Calculated properties

When Sc2Ir5GaSi2 (space group P4/mbm, tetragonal) is calculated with DFT (r2SCAN), the enthalpy of formation is -0.94 eV atom⁻¹.
We ran r²SCAN+rVV10 on KIn4Cl5 (space group I-4, tetragonal) and found that its enthalpy of formation is -1.24 eV atom⁻¹.
We ran DFT (r2SCAN) on LiMn3N (space group Pm-3m) and found that its enthalpy of formation is -0.27 eV atom⁻¹.
We ran DFT (PBEsol) on ZrBeB (space group P-6m2, hexagonal) and found that its enthalpy of formation is -0.61 eV atom⁻¹.
When Th3Si2 (space group P4/mbm, tetragonal) is calculated with DFT (r2SCAN), the enthalpy of formation is -0.68 eV atom⁻¹. As measured, Th3Si2 (P4/mbm) has a formation enthalpy of -279.6 kJ/mol (298 K).
When Ra3Ba (space group Pm-3m) is calculated with DFT (PBE), the enthalpy of formation is 0.01 eV atom⁻¹.
We ran DFT (r2SCAN) on BaMg2P2 (space group P-3m1) and found that its enthalpy of formation is -1.13 eV atom⁻¹.
When Bi2InS4Cl (space group C2/m, monoclinic) is calculated with r²SCAN+rVV10, the enthalpy of formation is -0.72 eV atom⁻¹.
We ran r²SCAN+rVV10 on potassium dichloroiodate(I) (KICl2) (space group Pnma, orthorhombic) and found that its enthalpy of formation is -1.30 eV atom⁻¹.
We ran r²SCAN+rVV10 on KBrCl (space group I4/mmm, tetragonal) and found that its enthalpy of formation is -1.52 eV atom⁻¹.
When TlAs (space group P-3m1, trigonal) is calculated with DFT (r2SCAN), the enthalpy of formation is 0.06 eV atom⁻¹.
When double perovskite Cs2NaScCl6 (space group Fm-3m) is calculated with HSE06+D3, the enthalpy of formation is -2.41 eV atom⁻¹.
We ran DFT (r2SCAN) on Na3Al3(BO3)4 (space group I-43d, cubic) and found that its enthalpy of formation is -2.75 eV atom⁻¹.
When tristrontium tellurate (Sr3TeO6) (space group P21/c, monoclinic) is calculated with DFT (r2SCAN), the enthalpy of formation is -2.56 eV atom⁻¹.
When ordered Mg0.5Zn0.5O (space group R-3m, rhombohedral) is calculated with DFT (r2SCAN), the enthalpy of formation is -2.25 eV atom⁻¹.
When wurtzite AlP (space group P63mc) is calculated with DFT (r2SCAN), the enthalpy of formation is -0.74 eV atom⁻¹. Experiment gives AlP (F-43m) a formation enthalpy of -166.5 kJ/mol (single crystal, 298 K).
When BaGa2AsH2 (space group Cm, monoclinic) is calculated with DFT (r2SCAN), the enthalpy of formation is -0.53 eV atom⁻¹.
When BiSbO4 (space group P2/c) is calculated with DFT (r2SCAN), the enthalpy of formation is -1.45 eV atom⁻¹.
When HgIn2S4 (space group I-4) is calculated with DFT (r2SCAN), the enthalpy of formation is -0.60 eV atom⁻¹.
We ran DFT (r2SCAN) on Rb2TiMo3O12 (space group R32) and found that its enthalpy of formation is -2.39 eV atom⁻¹.
We ran r²SCAN+rVV10 on BaCuSb2 (space group P4/nmm, tetragonal) and found that its enthalpy of formation is -0.63 eV atom⁻¹.
We ran r²SCAN+rVV10 on MgTlSb (space group Pnma, orthorhombic) and found that its enthalpy of formation is -0.31 eV atom⁻¹.
When LiMgTi2N (space group P3m1, trigonal) is calculated with DFT (PBEsol), the enthalpy of formation is -0.78 eV atom⁻¹.
We ran r²SCAN+rVV10 on NbOClF (space group C2, monoclinic) and found that its enthalpy of formation is -2.60 eV atom⁻¹.
When thorium tritelluride (ThTe3) (space group P21/m, monoclinic) is calculated with r²SCAN+rVV10, the enthalpy of formation is -1.14 eV atom⁻¹.
When CdPt3O6 (space group Cmmm, orthorhombic) is calculated with hybrid DFT (HSE06), the enthalpy of formation is -0.70 eV atom⁻¹.
When Hf2TiSb (space group Cmcm) is calculated with DFT (r2SCAN), the enthalpy of formation is -0.30 eV atom⁻¹.
When GeF3 (space group P21/c, monoclinic) is calculated with DFT (r2SCAN), the enthalpy of formation is -2.43 eV atom⁻¹.
When HfMoP (space group P-62m) is calculated with DFT (r2SCAN), the enthalpy of formation is -1.03 eV atom⁻¹.
When CaCo2Ge2 (space group I4/mmm, tetragonal) is calculated with DFT (PBE), the enthalpy of formation is -0.47 eV atom⁻¹.
When Y3Os8B6 (space group Fmmm, orthorhombic) is calculated with DFT (PBE), the enthalpy of formation is -0.37 eV atom⁻¹.
We ran hybrid DFT (HSE06) on KLiO (space group P4/nmm, tetragonal) and found that its enthalpy of formation is -1.40 eV atom⁻¹.